Computed values

crystal & space group & method & result \\
\hline
LiNi3Si & Cmcm, no. 63 & DFT-r2SCAN & particle elongation (Gibbs–Wulff construction) 1; ECS flatness 1.02; surface energy weighted by Wulff facet area fractions 1.64 J/m2; energy of formation of a 5 nm nanocrystal -0.224 eV per atom; sphericity of the equilibrium crystal shape 0.94 \\
Tl2BaO2 & R-3m & DFT-r2SCAN & particle elongation (Gibbs–Wulff construction) 1; ECS flatness 3.4; Wulff area fraction of the main facet family 58 %; surface energy weighted by Wulff facet area fractions 0.15 J/m2; energy of formation of a 5 nm nanocrystal -1.477 eV per atom \\
Cu3Al & Pmmn & DFT-r2SCAN & particle elongation (Gibbs–Wulff construction) 1.08; ECS flatness 1.01; surface energy weighted by Wulff facet area fractions 1.549 J/m2; energy of formation of a 5 nm nanocrystal -0.050 eV per atom; sphericity of the equilibrium crystal shape 0.93 \\
Mg2Si & Fm-3m, no. 225 & r²SCAN+rVV10 & particle elongation (Gibbs–Wulff construction) 1; ECS flatness 1; surface energy weighted by Wulff facet area fractions 0.766 J/m2; energy of formation of a 5 nm nanocrystal -0.057 eV per atom; sphericity of the equilibrium crystal shape 0.85 \\
Ti2CuSi2 & C2/m, no. 12 & DFT-r2SCAN & particle elongation (Gibbs–Wulff construction) 1.02; ECS flatness 1.06; Wulff area fraction of the main facet family 18.1 %; surface energy weighted by Wulff facet area fractions 1.93 J/m2; energy of formation of a 5 nm nanocrystal -0.413 eV per atom; sphericity of the equilibrium crystal shape 0.95 \\
Pa3Sb4 & I-43d, no. 220 & r²SCAN+rVV10 & particle elongation (Gibbs–Wulff construction) 1; ECS flatness 1; surface energy weighted by Wulff facet area fractions 1.17 J/m2; energy of formation of a 5 nm nanocrystal -0.405 eV per atom; sphericity of the equilibrium crystal shape 0.98; contribution of {100} to the surface area of the equilibrium crystal shape (ECS) 14.7 % \\
MnP-type ZrTe & - & r²SCAN+rVV10 & particle elongation (Gibbs–Wulff construction) 1.08; ECS flatness 1.01; Wulff area fraction of the main facet family 46 %; surface energy weighted by Wulff facet area fractions 1.02 J/m2; energy of formation of a 5 nm nanocrystal -0.837 eV per atom; sphericity of the equilibrium crystal shape 0.92 \\
CrB-type HfAl & Cmcm & r²SCAN+rVV10 & particle elongation (Gibbs–Wulff construction) 1.01; ECS flatness 1.035; Wulff area fraction of the main facet family 38 %; surface energy weighted by Wulff facet area fractions 2.13 J/m2; energy of formation of a 5 nm nanocrystal -0.139 eV per atom; sphericity of the equilibrium crystal shape 0.95 \\
Ag8Au & I4/mmm, no. 139 & r²SCAN+rVV10 & particle elongation (Gibbs–Wulff construction) 1; ECS flatness 1; Wulff area fraction of the main facet family 50 %; surface energy weighted by Wulff facet area fractions 1.259 J/m2; energy of formation of a 5 nm nanocrystal 0.139 eV per atom; sphericity of the equilibrium crystal shape 0.95 \\
Sc5SiTe5 & C2/m, no. 12 & r²SCAN+rVV10 & particle elongation (Gibbs–Wulff construction) 1.13; ECS flatness 1.1; Wulff area fraction of the main facet family 36 %; surface energy weighted by Wulff facet area fractions 0.61 J/m2; energy of formation of a 5 nm nanocrystal -1.162 eV per atom; sphericity of the equilibrium crystal shape 0.83 \\
Zr5Sn3N & P6_3/mcm, no. 193 & DFT-r2SCAN & particle elongation (Gibbs–Wulff construction) 1; ECS flatness 1.05; Wulff area fraction of the main facet family 43 %; surface energy weighted by Wulff facet area fractions 1.498 J/m2; energy of formation of a 5 nm nanocrystal -0.718 eV per atom; sphericity of the equilibrium crystal shape 0.96 \\
SrSn2 & P-3m1, no. 164 & r²SCAN+rVV10 & particle elongation (Gibbs–Wulff construction) 1.03; ECS flatness 1; Wulff area fraction of the main facet family 33 %; surface energy weighted by Wulff facet area fractions 0.671 J/m2; energy of formation of a 5 nm nanocrystal -0.447 eV per atom; sphericity of the equilibrium crystal shape 0.95 \\
ordered Mg0.9375Zn0.0625 & P-6m2, no. 187 & DFT-r2SCAN & particle elongation (Gibbs–Wulff construction) 1; ECS flatness 1.05; Wulff area fraction of the main facet family 40 %; surface energy weighted by Wulff facet area fractions 0.69 J/m2; energy of formation of a 5 nm nanocrystal 0.124 eV per atom; sphericity of the equilibrium crystal shape 0.94 \\
W2AlB2 & P4/mbm, no. 127 & DFT-r2SCAN & particle elongation (Gibbs–Wulff construction) 1.18; ECS flatness 1; Wulff area fraction of the main facet family 48 %; surface energy weighted by Wulff facet area fractions 2.682 J/m2; energy of formation of a 5 nm nanocrystal -0.112 eV per atom; sphericity of the equilibrium crystal shape 0.94 \\
B3 BeTe & - & r²SCAN+rVV10 & particle elongation (Gibbs–Wulff construction) 1; ECS flatness 1; surface energy weighted by Wulff facet area fractions 0.58 J/m2; energy of formation of a 5 nm nanocrystal -0.351 eV per atom; sphericity of the equilibrium crystal shape 0.905 \\
Zr3NbC2N2 & R-3m, no. 166 & DFT-r2SCAN & particle elongation (Gibbs–Wulff construction) 1; ECS flatness 1.03; Wulff area fraction of the main facet family 95 %; surface energy weighted by Wulff facet area fractions 1.632 J/m2; energy of formation of a 5 nm nanocrystal -1.229 eV per atom; sphericity of the equilibrium crystal shape 0.82 \\
AgInTe2 & I-42d & r²SCAN+rVV10 & particle elongation (Gibbs–Wulff construction) 1.18; ECS flatness 1; Wulff area fraction of the main facet family 41 %; surface energy weighted by Wulff facet area fractions 0.41 J/m2; energy of formation of a 5 nm nanocrystal -0.215 eV per atom; sphericity of the equilibrium crystal shape 0.93 \\
YZn3Ga & I4mm, no. 107 & DFT-r2SCAN & particle elongation (Gibbs–Wulff construction) 1; ECS flatness 1.05; Wulff area fraction of the main facet family 44 %; surface energy weighted by Wulff facet area fractions 1.265 J/m2; energy of formation of a 5 nm nanocrystal -0.285 eV per atom; sphericity of the equilibrium crystal shape 0.95 \\
Zr2N & Pmmn, no. 59 & DFT-r2SCAN & particle elongation (Gibbs–Wulff construction) 1.01; ECS flatness 1.06; Wulff area fraction of the main facet family 52 %; surface energy weighted by Wulff facet area fractions 1.656 J/m2; energy of formation of a 5 nm nanocrystal -1.066 eV per atom; sphericity of the equilibrium crystal shape 0.87 \\
SrMg4Pd2 & P4_2/mnm, no. 136 & r²SCAN+rVV10 & particle elongation (Gibbs–Wulff construction) 1.05; ECS flatness 1; surface energy weighted by Wulff facet area fractions 0.991 J/m2; energy of formation of a 5 nm nanocrystal -0.286 eV per atom; sphericity of the equilibrium crystal shape 0.97 \\
Ac2MnO5 & Pnma & r²SCAN+rVV10 & particle elongation (Gibbs–Wulff construction) 1.25; ECS flatness 1.23; Wulff area fraction of the main facet family 27 %; surface energy weighted by Wulff facet area fractions 1.306 J/m2; energy of formation of a 5 nm nanocrystal -3.066 eV per atom; sphericity of the equilibrium crystal shape 0.93 \\
BaCa2Pd & Cmcm, no. 63 & r²SCAN+rVV10 & particle elongation (Gibbs–Wulff construction) 1.23; ECS flatness 1.098; Wulff area fraction of the main facet family 22 %; surface energy weighted by Wulff facet area fractions 0.55 J/m2; energy of formation of a 5 nm nanocrystal -0.196 eV per atom; sphericity of the equilibrium crystal shape 0.95 \\
ScCuSn & P6_3mc, no. 186 & r²SCAN+rVV10 & particle elongation (Gibbs–Wulff construction) 1; ECS flatness 1.14; Wulff area fraction of the main facet family 46 %; surface energy weighted by Wulff facet area fractions 1.62 J/m2; energy of formation of a 5 nm nanocrystal -0.371 eV per atom; sphericity of the equilibrium crystal shape 0.95 \\
La2Pt3CuSi4 & P-4m2, no. 115 & DFT-r2SCAN & particle elongation (Gibbs–Wulff construction) 1; ECS flatness 1.013; Wulff area fraction of the main facet family 39 %; surface energy weighted by Wulff facet area fractions 1.35 J/m2; energy of formation of a 5 nm nanocrystal -0.869 eV per atom; sphericity of the equilibrium crystal shape 0.95 \\
Ba3SeO6 & R-3 & DFT-r2SCAN & particle elongation (Gibbs–Wulff construction) 1.13; ECS flatness 1; Wulff area fraction of the main facet family 44 %; surface energy weighted by Wulff facet area fractions 0.67 J/m2; energy of formation of a 5 nm nanocrystal -2.143 eV per atom; sphericity of the equilibrium crystal shape 0.95 \\
β-Sr2SiO4 & P21/c & DFT-r2SCAN & particle elongation (Gibbs–Wulff construction) 1.022; ECS flatness 1.07; Wulff area fraction of the main facet family 19 %; surface energy weighted by Wulff facet area fractions 0.96 J/m2; energy of formation of a 5 nm nanocrystal -3.190 eV per atom; sphericity of the equilibrium crystal shape 0.94 \\
ordered HgTe0.5Se0.5 & R3m, no. 160 & r²SCAN+rVV10 & particle elongation (Gibbs–Wulff construction) 1.09; ECS flatness 1; Wulff area fraction of the main facet family 51 %; surface energy weighted by Wulff facet area fractions 0.26 J/m2; energy of formation of a 5 nm nanocrystal -0.112 eV per atom; sphericity of the equilibrium crystal shape 0.92 \\
CaLa2S2F4 & I4/mmm, no. 139 & DFT-r2SCAN & particle elongation (Gibbs–Wulff construction) 1; ECS flatness 1.374; Wulff area fraction of the main facet family 44 %; surface energy weighted by Wulff facet area fractions 0.70 J/m2; energy of formation of a 5 nm nanocrystal -3.618 eV per atom; sphericity of the equilibrium crystal shape 0.92 \\
Sc4CN & P2/m, no. 10 & DFT-r2SCAN & particle elongation (Gibbs–Wulff construction) 1; ECS flatness 1.19; surface energy weighted by Wulff facet area fractions 1.278 J/m2; energy of formation of a 5 nm nanocrystal -0.805 eV per atom; sphericity of the equilibrium crystal shape 0.87 \\
Rb2Zr3Te6 & C2/m, no. 12 & r²SCAN+rVV10 & particle elongation (Gibbs–Wulff construction) 1; ECS flatness 1.05; Wulff area fraction of the main facet family 52 %; surface energy weighted by Wulff facet area fractions 0.33 J/m2; energy of formation of a 5 nm nanocrystal -1.067 eV per atom; sphericity of the equilibrium crystal shape 0.86 \\
ordered In0.5Ga0.5Bi & I-42d, no. 122 & r²SCAN+rVV10 & particle elongation (Gibbs–Wulff construction) 1; ECS flatness 1.023; Wulff area fraction of the main facet family 47 %; surface energy weighted by Wulff facet area fractions 0.48 J/m2; energy of formation of a 5 nm nanocrystal 0.118 eV per atom; sphericity of the equilibrium crystal shape 0.94 \\
Y5Sb3 & P6_3/mcm, no. 193 & r²SCAN+rVV10 & particle elongation (Gibbs–Wulff construction) 1; ECS flatness 1.06; Wulff area fraction of the main facet family 39 %; surface energy weighted by Wulff facet area fractions 1.106 J/m2; energy of formation of a 5 nm nanocrystal -0.880 eV per atom; sphericity of the equilibrium crystal shape 0.96 \\